DFT results

Calculations on an interstitial tungsten atom (W<sub>i</sub>) in monoclinic HfO<sub>2</sub> (charge +3, spin 1/2, about C1 symmetry, nucleus: Hf with 7 O at 2.04 to 2.25 Å, 3.86 Å from the atom with the most spin) with HSE06 (remark: hardly checked against measurements for such a metal; the isotropic part lacks core polarization) yield an isotropic hyperfine coupling constant of ¹⁷⁷Hf of 9.46 MHz and a dipolar ¹⁷⁷Hf hyperfine coupling constant T (A∥ = a<sub>iso</sub> + 2T) of 0.67 MHz.